PBEsol+D3(BJ) run on Rb2HgGeSe4 [No. 121] finished: calculated direct gap Eg,dir = 1.548 eV
GLLB-SC run on Ge3TiO8 [Pmmm], on the lattice of Ge3SiO8 finished: calculated direct gap Eg,dir = 3.569 eV